Simulation summary

At the r2SCAN meta-GGA level, RbSr2AtO6 [R-3] shows a hole effective mass mh* in the (001) plane of 4.7 mₑ and an effective hole mass along the crystallographic c axis of 5.4 mₑ.
At the r²SCAN+U level, FeScF6 [R-3] shows a hole effective mass mh* in the (001) plane of 15 mₑ.
According to r2SCAN meta-GGA, ZnInGaO4 [R3m] has a hole effective mass mh* in the (001) plane of 1.6 mₑ.
At the r²SCAN+rVV10 level, Sr3In2As4 [Pnnm] shows an effective hole mass along the crystallographic c axis of 0.33 mₑ, a hole effective mass along b of 0.60 mₑ and a hole effective mass along a of 0.80 mₑ.
According to r2SCAN meta-GGA, K4BiNp3O12 [C2/m] has a mh* (⊥ bc plane) of 7.5 mₑ and a hole effective mass along b of 9.9 mₑ.
According to r²SCAN+rVV10, Cs3Sm3NpS8 [R-3m] has a hole effective mass mh* in the (001) plane of 5.4 mₑ and an effective hole mass along the crystallographic c axis of 29 mₑ.
According to r²SCAN+rVV10, HgU2I6 [P-31m] has a hole effective mass mh* in the (001) plane of 38 mₑ and an effective hole mass along the crystallographic c axis of 8.7 mₑ.
At the r²SCAN+rVV10 level, BiClF2 [Cmcm] shows a hole effective mass along b of 0.73 mₑ, an effective hole mass along the crystallographic c axis of 2.3 mₑ and a hole effective mass along a of 6.3 mₑ.
At the r2SCAN meta-GGA level, K2SnCl2F4 [I4/mmm] shows a hole effective mass mh* in the (001) plane of 20 mₑ and an effective hole mass along the crystallographic c axis of 5.8 mₑ.
According to r²SCAN+rVV10, C10H13ClN2O4S [C2/m] has a hole effective mass along b of 2.4 mₑ, a hole mass 11° off the a-axis of 18 mₑ and a hole mass 11° off the ab-plane normal of 35 mₑ.
According to r²SCAN+rVV10, Rb2AgHCl6 [P21/c] has a hole effective mass along b of 1.9 mₑ, a hole effective mass along a of 7.3 mₑ and an out-of-plane hole effective mass (⊥ ab) of 21 mₑ.
According to r²SCAN+rVV10, AgGa5Te8 [C2] has an effective mass of holes at 4° to the bc-plane normal of 0.35 mₑ, a hole effective mass along b of 0.72 mₑ and a mh at 4° to [001] of 1.0 mₑ.
According to r²SCAN+U, Sn2MoO6 [P4_2/mnm] has a hole effective mass mh* in the (001) plane of 4.0 mₑ and an effective hole mass along the crystallographic c axis of 39 mₑ.
According to r²SCAN+U, La3MnO6 [Cmc2_1] has an effective hole mass along the crystallographic c axis of 11 mₑ and a hole effective mass along b of 31 mₑ.
At the r2SCAN meta-GGA level, Ca2In2O5 [Ima2] shows an effective hole mass along the crystallographic c axis of 0.42 mₑ and a hole effective mass along b of 1.0 mₑ.
According to r²SCAN+rVV10, BaSeS [Cccm] has a hole effective mass along b of 0.42 mₑ, a hole effective mass along a of 1.1 mₑ and an effective hole mass along the crystallographic c axis of 1.3 mₑ.
At the r²SCAN+rVV10 level, Rb2PrCl5 [Pnma] shows a hole effective mass along a of 7.1 mₑ, a hole effective mass along b of 12 mₑ and an effective hole mass along the crystallographic c axis of 24 mₑ.
At the r2SCAN meta-GGA level, AmGeF7 [P21] shows a hole effective mass along b of 39 mₑ.
According to r2SCAN meta-GGA, KLuW2O8 [C2/c] has a mh at 7° to [001] of 3.7 mₑ, an effective mass of holes at 7° to the bc-plane normal of 6.2 mₑ and a hole effective mass along b of 23 mₑ.
According to r2SCAN meta-GGA, TlHgAlF6 [Imma] has a hole effective mass along b of 2.5 mₑ, a hole effective mass along a of 7.0 mₑ and an effective hole mass along the crystallographic c axis of 9.3 mₑ.
According to r²SCAN+rVV10, RbSr2USe5 [Immm] has a hole effective mass along b of 0.39 mₑ, an effective hole mass along the crystallographic c axis of 2.8 mₑ and a hole effective mass along a of 12 mₑ.
At the r²SCAN+rVV10 level, C8H18Cd2Cl4N2O6 [P2_1/c] shows an effective hole mass along the crystallographic c axis of 0.60 mₑ.
At the r²SCAN+U level, Fe5Ti3O12 [P1] shows a hole effective mass along a of 10 mₑ.
According to r²SCAN+U, Li8Ti4O11 [P1] has a hole effective mass along a direction 18° from [1−10] of 2.5 mₑ, a hole effective mass along a direction 28° from [11−1] of 4.1 mₑ and a mh at 19° to [001] of 10 mₑ.
At the r²SCAN+rVV10 level, BaInAsO [Pmc2_1] shows an effective hole mass along the crystallographic c axis of 0.22 mₑ, a hole effective mass along a of 1.8 mₑ and a hole effective mass along b of 4.1 mₑ.
According to r²SCAN+rVV10, VAt2 [P-3m1] has a hole effective mass mh* in the (001) plane of 5.5 mₑ and an effective hole mass along the crystallographic c axis of 9.7 mₑ.
According to r2SCAN meta-GGA, aluminum nitride [P4_2/mnm] has a hole effective mass mh* in the (001) plane of 1.2 mₑ and an effective hole mass along the crystallographic c axis of 3.0 mₑ.
At the r²SCAN+U level, K2MnW3O12 [R-3m] shows a hole effective mass mh* in the (001) plane of 2.6 mₑ and an effective hole mass along the crystallographic c axis of 5.1 mₑ.
At the r²SCAN+rVV10 level, ZnGa2Br8 [C2/m] shows a hole effective mass along b of 0.98 mₑ, a hole effective mass along a direction 31° from [101] of 5.0 mₑ and a hole effective mass along a direction 9° from [10−1] of 8.8 mₑ.
At the r2SCAN meta-GGA level, Ca2Ag3F7 [Cmc2_1] shows an effective hole mass along the crystallographic c axis of 3.9 mₑ and a hole effective mass along b of 9.2 mₑ.
At the r²SCAN+U+rVV10 level, AgMn5Cl12 [C2/m] shows a hole effective mass along a of 5.5 mₑ and a hole effective mass along b of 6.0 mₑ.
At the r²SCAN+U level, AgFeF5 [C2/c] shows a hole effective mass along b of 1.2 mₑ, a hole mass 17° off the a-axis of 2.5 mₑ and a hole mass 17° off the ab-plane normal of 8.3 mₑ.